Simulation summary

We ran DFT-PBE on a CsCl-type cobalt aluminide(110) slab (d_slab = 6.0 Å) and found that its mean distance to the nearest neighbour is 2.441 Å, its distance between the film's outermost nuclei is 4.180 Å and its shortest distance between two atoms is 2.410 Å.

When the (100) surface of PbSiO4 (space group Pmn21) (6.0 Å film) is calculated with DFT (LDA), the ionization potential is 7.79 eV.

We ran PBE+U on the (101) facet of cupric oxide (CuO) (space group P4₂/mmc, no. 131) (d_slab = 10.3 Å) and found that its work function is 5.10 eV. In experiments on CuO (C2/c), the work function is 5.34 eV (photoelectric threshold of semiconductor, surface possibly not fully clean).

We ran AM05 on an alpha-zirconium monosilicide(100) slab (d_slab = 13.9 Å) and found that its density of states within about 0.2 eV of the Fermi level is 0.514 states/eV per atom.

When a two-dimensional crystal of ordered In₀.₅Ga₀.₅Se (space group Cm, no. 8) (thickness 1 layer) is calculated with PBE+D3(BJ), the computed smallest direct gap is 1.853 eV.

When BaSTe₂ (space group P4̄2₁m, no. 113) is calculated with SevenNet-0 (machine-learned potential), the volume is 34.7 Å³/atom.

We ran SevenNet-l3i5 (machine-learned potential) on PbSbAsO6 (space group P312) and found that its transverse speed of sound in a polycrystal is 2.635 km/s and its elastic Debye temperature is 361.5 K.

We ran DFT (r2SCAN) on a Co2Si-type dinickel germanide(010) slab (d_slab = 5.7 Å) and found that its work function is 4.83 eV.

When CdMgO₃Zn (space group Cm, no. 8) is calculated with DFT-PBEsol, the volume is 13.1 Å³/atom.

When a L12 Fe₃Ga(111) slab (d_slab = 4.2 Å) is calculated with DFT-PBEsol, the magnetic moment is 1.81 μB/atom.

We ran DFT-PBEsol on the (11-20) surface of CaAlAs (space group P3m1) (5.9 Å film) and found that its computed band gap is 0.29 eV.

We ran DFT-PBEsol on an AuSn₂(111) slab (space group Fm3̄m, no. 225) (d_slab = 15.4 Å) and found that its mean distance to the nearest neighbour is 2.866 Å, its distance between the film's outermost nuclei is 13.33 Å and its shortest distance between two atoms is 2.844 Å.

When ordered Sn₀.₅Si₀.₅C (space group P6₃mc, no. 186) is calculated with DFT-PBEsol (remark: doubtful: it includes the strain energy of another functional's geometry), the formation energy is 0.40 eV/atom.

We ran DFT-PBEsol on N at the O position (site 3 of 6) in ordered Hf₀.₇₅Zr₀.₂₅O₂ (space group Pmm2, no. 25) (x_N = 3.12%) and found that its net spin moment of the cell is 1 μB and its largest spin moment on one atom is 0.438 μB.

When Hf₂Si₈TaTi (space group Pm, no. 6) is calculated with DFT (r2SCAN), the computed band gap is 0.00 eV.

We ran DFT-PBE on the (10-10) surface of wurtzite GaP (space group P63mc) (10.1 Å film) and found that its electron affinity is 3.80 eV. When GaP (zincblende, F-43m) is measured, the electron affinity is 3.8 eV (298 K).

We ran DFT (LDA) on an ordered Sn₀.₅Si₀.₅O₂(100) slab (space group Pmn2₁, no. 31) (d_slab = 8.9 Å) and found that its electron affinity is 6.17 eV.

We ran DFT (LDA) on a neutral Ge monovacancy (site 2 of 5) in Ge₅Si (space group P6₃mc, no. 186) (in the germanium-rich limit, using a cell of 36 atoms) (remark: doubtful) and found that its formation energy is 2.37 eV.

When B substituting for Zn (next to 1 S and 3 Te) in Zn4SSeTe2 (space group P3m1) (1 in 16) is calculated with PBE0, the computed widest gap near the Fermi level is 1.419 eV and the computed gap between filled and empty levels is 0.000 eV.

When Ga at the Sn position (site 3 of 3) in CuO₄Sn₃ (space group P4mm, no. 99) (1-in-12 replacement) is calculated with DFT (LDA) (remark: doubtful: it includes the strain energy of another functional's geometry), the substitution energy is -0.07 eV.

We ran MACE-MPA-0 (machine-learned potential) on O₈Si₂TaY (space group I4̄m2, no. 119) and found that its volume is 11.4 Å³/atom.

When a two-dimensional crystal of Ga₃In₃S₂Se₄ (space group Cm, no. 8) (thickness 1 layer) is calculated with PBE+D3(BJ), the formation energy is -0.49 eV/atom.

We ran DFT-PBEsol on a HfNTi(010) slab (space group Cmmm, no. 65) (d_slab = 11.2 Å) and found that its surface energy is 2.85 J/m2.

When a two-dimensional crystal of ordered WS₁.₅Se₀.₅ (space group P2₁/m, no. 11) (thickness 1 layer) is calculated with PBE+D3(BJ) (remark: doubtful), the ionization potential is 5.30 eV.